Simulation summary

crystal & system & method & remark & isotropic ²⁹Si hyperfine coupling a [MHz] & axial ²⁹Si hyperfine coupling b (A∥ = a + 2b) [MHz] \\
\hline
Si-I & Cu substitutional, charge 0, spin 1/2, about Cs symmetry, nucleus: Si with 4 Si at 2.35 to 2.36 Å, 3.86 Å from the atom with the most spin, mean of 2 alike & HSE06 hybrid DFT & not the lowest state that a search found; not HSE06's ground state; may be spin-contaminated; sensitive to the k-mesh; the isotropic part lacks core polarization & -13.9 & -4.33 \\